HSE06 ΔSCF on r2SCAN+rVV10 geometries predicts that a C atom (in C2H5Al; bonded to 3 H and Al) of the adsorbed product of the step O-AlMe2* + H → O-AlMe(CH2)* + H2 (earlier: AlMe3 monomer binds at O-H and loses Me as CH4) on α-cristobalite SiO₂ (101) with silanol number αOH = 4.9 nm⁻² (single silanols) (θ = 0.61 nm⁻²) (remark: its lab check passed, but had no case like this; the product may have lower forms) has a core-level C 1s binding energy (from the vacuum level of the adsorbate-free surface, calibrated to one measured line) of 289.21 eV.
r2SCAN + Landauer transport gives the Σ9 (114)[1-10] symmetric tilt grain boundary in bcc W (remark: this method missed its lab check; may not be converged) a specific resistance of 1.32 fΩ m², a mean electron reflection probability of 53.5 % and a Landauer conductance per area of 0.4045 ×10¹⁵ S/m².
r2SCAN predicts that slip by 1/2[1-10] on (111) in GaSb (F-43m) (in the shuffle set, under 2% compressive biaxial strain in the plane) has a slip vector length of 4.250 Å.
r2SCAN+rVV10 predicts that the reaction [C5H14NSi]* + Ti(NMe2)4 → NMe2* + [C5H14NSi]Ti(NMe2)3* (Ti(NMe2)4 = tetrakis(dimethylamido)titanium) at a full inhibitor layer of (dimethylamino)trimethylsilane (bound by SiMe3(NMe2) → SiC5H14N* + ½ H2; 1.9 per nm²) on pristine Ru(0001) (supercell area of 1.57 nm²) (remark: not checked against measurements; from a constrained structure, not a true saddle) has a transition-state energy (relative to the separated reactants) of 1.71 eV and an activation barrier (from the adsorbed state) of 2.40 eV.